DFT results

We ran DFT (r2SCAN) on orthorhombic O12 P4 Zr1 [Pbcn] and found that its formation enthalpy is -2.6 eV/atom. When Cr3S4-type FeTi2S4 is calculated with DFT (r2SCAN) (remark: with most of the surface rearranged), the equilibrium crystal shape (ECS) elongation is 1.08, the Wulff shape flatness is 1.162, the Wulff area ratio A_{hkl}/A_total for the dominant form is 54 %, the area-averaged γ of the equilibrium crystal shape (ECS) is 0.52 J/m2, the formation energy of a 5-nanometer particle is -1.251 eV/atom and the equilibrium morphology sphericity is 0.84. We ran r²SCAN+rVV10 on the (01-18) facet of rhombohedral HfNb2C2 (hafnium niobium carbide) [R-3m] and found that its E_surf is 2.7 J/m2. When orthorhombic Sr23Hf4TiO32 (strontium hafnium titanium oxide) [Cmmm] is calculated with r²SCAN0, the theoretical E_g is 3.0 eV.